Computed values

crystal  space group  method  result
orthorhombic Mo₅Ta₆Zn  Immm  DFT (r2SCAN)  ρλ product along the least favorable axis 15.3 ×10⁻¹⁶ Ω m²
monoclinic CuIn₂Pd₈  C2/m  DFT (r2SCAN)  ρλ product along the least favorable axis 17.8 ×10⁻¹⁶ Ω m²
Cr4Mn2Zn3C3  C2/c  DFT (r2SCAN)  ρλ product along the least favorable axis 80.1 ×10⁻¹⁶ Ω m²; spin polarization of the current -20 %
Ru2Zn6Ge  C2/m  DFT (r2SCAN)  ρλ product along the least favorable axis 34.1 ×10⁻¹⁶ Ω m²
rhombohedral Au₇Ca₃Pd₂  R3̄m  DFT (r2SCAN)  ρλ product along the least favorable axis 21.3 ×10⁻¹⁶ Ω m²
orthorhombic HfPt₂Zn  Pmmn  DFT (r2SCAN)  ρλ product along the least favorable axis 23.1 ×10⁻¹⁶ Ω m²
rhombohedral GaIn₂Sr₄  R3̄m  DFT (r2SCAN)  ρλ product along the least favorable axis 59.4 ×10⁻¹⁶ Ω m²; spin polarization of the current -96 %
tetragonal RhSiZr₄  I422  DFT (r2SCAN)  ρλ product along the least favorable axis 37.3 ×10⁻¹⁶ Ω m²
tetragonal CaIrRuSi₂  I4̄m2  DFT (r2SCAN)  ρλ product along the least favorable axis 17.9 ×10⁻¹⁶ Ω m²
rhombohedral Bi₆InMg₈  R3̄  r2SCAN+rVV10  ρλ product along the least favorable axis 94.5 ×10⁻¹⁶ Ω m²
Cu5Zn2Si  I4/mmm  DFT (r2SCAN)  ρλ product along the least favorable axis 9.04 ×10⁻¹⁶ Ω m²
Ni31Si12  P321  DFT (r2SCAN)  ρλ product along the least favorable axis 29.9 ×10⁻¹⁶ Ω m²
monoclinic IrLa₄Sn  P2₁/m  DFT (r2SCAN)  ρλ product along the least favorable axis 54.2 ×10⁻¹⁶ Ω m²
hexagonal Ga₅PtY₃  P6̄2m  DFT (r2SCAN)  ρλ product along the least favorable axis 44.7 ×10⁻¹⁶ Ω m²
rhombohedral Hf₄Ir₂Mn  R3̄m  DFT (r2SCAN)  ρλ product along the least favorable axis 15.9 ×10⁻¹⁶ Ω m²
orthorhombic B₄Sc₃  Immm  DFT (r2SCAN)  ρλ product along the least favorable axis 23.8 ×10⁻¹⁶ Ω m²; spin polarization of the current 21 %